Computed values

Calculations on the band of the O-H stretch of hydrogen-bonded OH bonded to two Hf (the higher in wavenumber of 2 such; one mode per cell) at the reacting site after the step O-H* + HfI4 → O-HfI3* + HI on hydroxylated monoclinic HfO2(-111), with 2.3 terminal OH and 2.3 bridging OH per nm² (1.3 nm² cell) with r2SCAN+rVV10 (remark: such values missed their lab check in r2SCAN+rVV10; the product may have lower forms) yield a harmonic vibrational wavenumber ν̃ of 3545 cm^-1 and a harmonic frequency with H replaced by D of 2582 cm^-1.